Calculated properties

According to HISS, MnCoGe (space group I4mm) (remark: doubtful: it relaxed to a cell whose proportions differ from the given one's by over 8%) has a DOS within ~0.2 eV of E_F of 0.115 states/eV per atom, a spin polarisation of the electronic states near the Fermi level of 84.42 %, a Hill shear modulus of 51.81 GPa, an isotropic Young's modulus in the Voigt–Reuss–Hill (VRH) scheme of 133.4 GPa, an elastic stiffness constant C11 of 172.8 GPa and an elastic stiffness constant C12 of 75.48 GPa.
At the HSE06 level, In3Se (space group I4/mmm) shows a DOS within ~0.2 eV of E_F of 0.321 states/eV per atom and a total energy with respect to the Imm2 structure of 86.08 meV atom⁻¹.